Computed values

magnesium oxide (MgO), (001)-oriented film, about 8 Å thick
functional: PBE+D3
calculated band-gap energy: 3.91 eV

Ga2Al2PN3 [Fmm2], (110) surface, 7.2 Å film
functional: DFT-PBE
E_surf: 1.80 J m⁻²

ferroelectric lithium tantalate [R3c, no. 161], neutral vacancy on the Li sublattice (V_Li), 40-atom cell, from the pure elements
functional: PET-OMat-S+D3(BJ) (machine-learned potential)
ΔE_f: 4.44 eV

CuAl3 [C2/m]
functional: DFT-r2SCAN
electronic density of states near the Fermi level (within about 0.2 eV): 0.332 states/eV per atom